crystal; symmetry; system; theory; lattice parameter a [Å]; lattice constant c [Å]; average bond length at the dopant site (4 nearest neighbors) [Å]; volume change per atom [%]
Al2CaSi2; P63/mmc, no. 194; Si-site Ge, 1/12 substitution; DFT (r2SCAN); 4.142; 14.27; 2.553; 0.197
ZrCo2Si2; I4/mmm, no. 139; Co-site Pd, 1/10 substitution; DFT (r2SCAN); 3.733; 9.702; 2.340; 1.798